DFT results

copper thiochromite (CuCr₂S₄) [I4₁/amd, tetragonal], Pt_Cr, site fraction 1/8; DFT-PBEsol; energy of substitution 0.81 eV
GaB₂P₃ [I4̄m2, tetragonal], Si_P (next to 2 B), site fraction 1/15; DFT-PBE; energy of substitution 0.99 eV
HfTi₂VO₈ [P2, monoclinic], La_Hf, site fraction 1/4; DFT-PBEsol (remark: doubtful); energy of substitution 1.18 eV
α-silicon nitride [P31c, trigonal], O_N (site 2 of 4), site fraction 1/16; DFT-PBE; energy of substitution 1.19 eV
L12 LaTl₃ [Pm3̄m, cubic], Hg_Tl, site fraction 1/24; optB88-vdW (remark: doubtful: it includes the strain energy of another functional's geometry); energy of substitution -0.03 eV
NaAlGe [P4/nmm], Bi substituting for Ge, 1 in 8; PET-MAD-S 1.6 (machine-learned potential); energy of substitution 0.43 eV
TiNb₃Mo₂C₃ [P3m1, trigonal], vanadium incorporated on the Ti sublattice, site fraction 1/4; DFT (LDA) (remark: doubtful: it includes the strain energy of another functional's geometry); energy of substitution 0.45 eV
GaAl2BSb4 [P3m1], Ge substituting for Al (site 1 of 2), 1 in 8; PET-OMAD-S (machine-learned potential); energy of substitution 0.60 eV